We ran r2SCAN on Er11Co4Al9 in Cmmm and found that its volume is 20.7 A^3/atom.
We ran r2SCAN on MoCoP2 in P6_3/mmc and found that its volume is 13.1 A^3/atom.